r2SCAN meta-GGA gives BaIr2GaSn [P4/nmm] a unit-cell edge length a of 4.478 Å, a lattice constant c of 10.84 Å, a mass per unit volume of 10.85 g/cm3, an average nearest-neighbour interatomic distance of 2.772 Å and a minimum interatomic distance of 2.557 Å.